Simulation summary

Task: estimate the DD-r2SCAN result for Li_i-Mg_Si in alpha-quartz O2Si (P3221) (total magnetic moment 2 μB for q = +1 and 1 μB for q = 0) (remark: the spin is unsure; from an extrapolated curve; such barriers missed their lab check, and real ones can be far lower).
Answer: classical barrier for hole capture at charge state 0 (configuration-coordinate diagram) 0.42 eV

Task: estimate the r2SCAN result for a Pt_Ga center in GaP (total magnetic moment 1 μB for q = 0 and 0 μB for q = -1) (remark: the spin is unsure; a lower electronic state was found; from an extrapolated curve; such barriers missed their lab check, and real ones can be far lower).
Answer: classical barrier for hole capture at charge state -1 (configuration-coordinate diagram) 0.44 eV

Task: estimate the HISS result for Ru on Ge's site in rutile GeO2 (P42/mnm) (net spin 3 μB at charge +1 and 2 μB at charge 0) (remark: such barriers missed their lab check, and real ones can be far lower).
Answer: classical barrier for hole capture at charge state 0 (configuration-coordinate diagram) 0.07 eV and hole capture barrier from Marcus theory (initial charge state 0) 0.06 eV

Task: estimate the DD-r2SCAN result for a Te_O center in OZn (total magnetic moment 1 μB for q = +1 and 0 μB for q = 0) (remark: such barriers missed their lab check, and real ones can be far lower).
Answer: ΔE_b for electron capture, q = +1 (classical, from potential energy curves along the configuration coordinate) 0.78 eV, electron capture barrier from Marcus theory (initial charge state +1) 0.77 eV and hole capture barrier from Marcus theory (initial charge state 0) 0.15 eV

Task: estimate the HSE06 result for a Pd_Ga center in CuAu-I ordered In0.5Ga0.5As (P-4m2) (total magnetic moment 1 μB for q = 0 and 0 μB for q = -1) (remark: such barriers missed their lab check, and real ones can be far lower).
Answer: ΔE_b for electron capture, q = 0 (classical, from potential energy curves along the configuration coordinate) 0.06 eV, electron capture barrier from Marcus theory (initial charge state 0) 0.02 eV and hole capture barrier from Marcus theory (initial charge state -1) 0.11 eV

Q: What does HISS give for Ir on Ti's site in tetragonal SrTiO3 (I4/mcm) (net spin 3 μB at charge +2 and 2 μB at charge +1) (remark: depends on the cell's size; may include a distortion of the host itself; from an extrapolated curve; such barriers missed their lab check, and real ones can be far lower)?
A: The ΔE_b for electron capture, q = +2 (classical, from potential energy curves along the configuration coordinate) is 0.65 eV.

Task: estimate the r2SCAN result for a vacancy of Hf in HfZrO4 (Pc) (net spin 1 μB at charge -1 and 0 μB at charge -2) (remark: the host also self-traps holes; from an extrapolated curve; such barriers missed their lab check, and real ones can be far lower).
Answer: classical barrier for hole capture at charge state -2 (configuration-coordinate diagram) 0.01 eV

Task: estimate the HISS result for interstitial C in monoclinic ZrO2 (P21/c) (net spin 0 μB at charge +4 and 1 μB at charge +3, in a metastable form at charge +3) (remark: one charge is never the lowest (negative U); the host also self-traps holes; such barriers missed their lab check, and real ones can be far lower).
Answer: classical barrier for hole capture at charge state +3 (configuration-coordinate diagram) 0.26 eV and hole capture barrier from Marcus theory (initial charge state +3) 0.34 eV

Task: estimate the r2SCAN result for a N_O center in rutile O2Sn (P42/mnm) (spin magnetic moments of 1 and 2 μB in charge states +4 and +3, respectively, metastable in charge state +4) (remark: it has rearranged away from the named sites; the same atoms are lower as another defect; one charge is never the lowest (negative U); one vibration describes it poorly; one charge would lose its carrier to a band; from an extrapolated curve; such barriers missed their lab check, and real ones can be far lower).
Answer: ΔE_b for electron capture, q = +4 (classical, from potential energy curves along the configuration coordinate) 0.32 eV, electron capture barrier from Marcus theory (initial charge state +4) 0.10 eV, classical barrier for hole capture at charge state +3 (configuration-coordinate diagram) 1.06 eV and hole capture barrier from Marcus theory (initial charge state +3) 0.86 eV

Task: estimate the r2SCAN result for vanadium replacing silicon in sinoite (N2OSi2) (total magnetic moment 1 μB for q = 0 and 2 μB for q = -1) (remark: such barriers missed their lab check, and real ones can be far lower).
Answer: ΔE_b for electron capture, q = 0 (classical, from potential energy curves along the configuration coordinate) 1.03 eV, electron capture barrier from Marcus theory (initial charge state 0) 0.97 eV, classical barrier for hole capture at charge state -1 (configuration-coordinate diagram) 1.38 eV and hole capture barrier from Marcus theory (initial charge state -1) 1.24 eV

Task: estimate the HSE06 result for a Be_Ga center in monoclinic Ga2O3 (on Ga bonded to 4 O at 1.84 Å on average, magnetization 1 μB per cell at charge 0 and 0 μB per cell at charge -1) (remark: the carrier changes its orbital on the way; the host also self-traps holes; from an extrapolated curve; such barriers missed their lab check, and real ones can be far lower).
Answer: classical barrier for hole capture at charge state -1 (configuration-coordinate diagram) 0.00 eV

Q: What does DD-r2SCAN give for H_i-O_C in 4H-CSi (P63mc) (k-type C site, M = 1 μB (q = 0), M = 0 μB (q = -1), metastable structure at q = 0) (remark: one vibration describes it poorly; such barriers missed their lab check, and real ones can be far lower)?
A: The ΔE_b for electron capture, q = 0 (classical, from potential energy curves along the configuration coordinate) is 0.68 eV.

Task: estimate the DD-r2SCAN result for Cl_i-Bi_Si in Si (total magnetic moment 0 μB for q = +2 and 1 μB for q = +1) (remark: one charge is never the lowest (negative U); the pair isn't bound at some charges; from an extrapolated curve; such barriers missed their lab check, and real ones can be far lower).
Answer: classical barrier for hole capture at charge state +1 (configuration-coordinate diagram) 0.09 eV

Task: estimate the HSE06 result for a C_O center in hexagonal La2O3 (P-3m1) (total magnetic moment 2 μB for q = 0 and 1 μB for q = -1) (remark: the carrier changes its orbital on the way; such barriers missed their lab check, and real ones can be far lower).
Answer: ΔE_b for electron capture, q = 0 (classical, from potential energy curves along the configuration coordinate) 0.74 eV and electron capture barrier from Marcus theory (initial charge state 0) 0.74 eV

Q: What does HSE06 give for a Cd_In center in bixbyite In2O3 (on In bonded to 6 O at 2.19 Å on average, magnetization 1 μB per cell at charge 0 and 0 μB per cell at charge -1) (remark: the host also self-traps holes; from an extrapolated curve; such barriers missed their lab check, and real ones can be far lower)?
A: The classical barrier for hole capture at charge state -1 (configuration-coordinate diagram) is 0.06 eV.

Task: estimate the DD-r2SCAN result for a Pd_Ti center in rutile (O2Ti) (total magnetic moment 1 μB for q = -1 and 2 μB for q = -2) (remark: depends on the cell's size; from an extrapolated curve; such barriers missed their lab check, and real ones can be far lower).
Answer: ΔE_b for electron capture, q = -1 (classical, from potential energy curves along the configuration coordinate) 0.02 eV

Task: estimate the r2SCAN result for Si on Hf's site next to W on Hf's site in monoclinic HfO2 (P21/c) (net spin 1 μB at charge +1 and 2 μB at charge 0, in a metastable form at charge 0) (remark: such barriers missed their lab check, and real ones can be far lower).
Answer: ΔE_b for electron capture, q = +1 (classical, from potential energy curves along the configuration coordinate) 0.05 eV and electron capture barrier from Marcus theory (initial charge state +1) 0.05 eV

Q: What does HISS give for Mg_Si-Hf_Si in beta-N4Si3 (P63/m) (spin magnetic moments of 1 and 0 μB in charge states +1 and 0, respectively, metastable in charge state 0) (remark: from an extrapolated curve; such barriers missed their lab check, and real ones can be far lower)?
A: The classical barrier for hole capture at charge state 0 (configuration-coordinate diagram) is 0.02 eV and the hole capture barrier from Marcus theory (initial charge state 0) is 0.03 eV.

Q: What does DD-r2SCAN give for a Sc_Al center in alpha-Al2O3 (total magnetic moment 0 μB for q = 0 and 1 μB for q = -1) (remark: such barriers missed their lab check, and real ones can be far lower)?
A: The ΔE_b for electron capture, q = 0 (classical, from potential energy curves along the configuration coordinate) is 0.02 eV and the electron capture barrier from Marcus theory (initial charge state 0) is 0.01 eV.

Q: What does DD-r2SCAN give for Zn on Y's site in cubic Y2O3 (Ia-3) (on the Y site with 6 O neighbours at a mean 2.28 Å, net spin 0 μB at charge -1 and 1 μB at charge -2) (remark: it has rearranged away from the named sites; one charge is never the lowest (negative U); one vibration describes it poorly; such barriers missed their lab check, and real ones can be far lower)?
A: The ΔE_b for electron capture, q = -1 (classical, from potential energy curves along the configuration coordinate) is 0.29 eV.

Q: What does HSE06 give for a Sc_Zn center in zinc-blende SZn (total magnetic moment 0 μB for q = +1 and 1 μB for q = 0) (remark: such barriers missed their lab check, and real ones can be far lower)?
A: The ΔE_b for electron capture, q = +1 (classical, from potential energy curves along the configuration coordinate) is 0.00 eV and the electron capture barrier from Marcus theory (initial charge state +1) is 0.00 eV.

Q: What does DD-r2SCAN give for an Ag_In center in InP (total magnetic moment 1 μB for q = -1 and 0 μB for q = -2) (remark: from an extrapolated curve; such barriers missed their lab check, and real ones can be far lower)?
A: The classical barrier for hole capture at charge state -2 (configuration-coordinate diagram) is 0.87 eV.

Q: What does HSE06 give for H_i-In_Ga in GaN (spin magnetic moments of 1 and 0 μB in charge states 0 and -1, respectively, metastable in charge state 0) (remark: one charge is never the lowest (negative U); the pair isn't bound at some charges; such barriers missed their lab check, and real ones can be far lower)?
A: The ΔE_b for electron capture, q = 0 (classical, from potential energy curves along the configuration coordinate) is 0.03 eV, the electron capture barrier from Marcus theory (initial charge state 0) is 0.05 eV, the classical barrier for hole capture at charge state -1 (configuration-coordinate diagram) is 0.81 eV and the hole capture barrier from Marcus theory (initial charge state -1) is 0.32 eV.

Q: What does HISS give for an Au_Zn center in SeZn (total magnetic moment 2 μB for q = +1 and 1 μB for q = 0) (remark: from an extrapolated curve; such barriers missed their lab check, and real ones can be far lower)?
A: The classical barrier for hole capture at charge state 0 (configuration-coordinate diagram) is 0.00 eV and the hole capture barrier from Marcus theory (initial charge state 0) is 0.00 eV.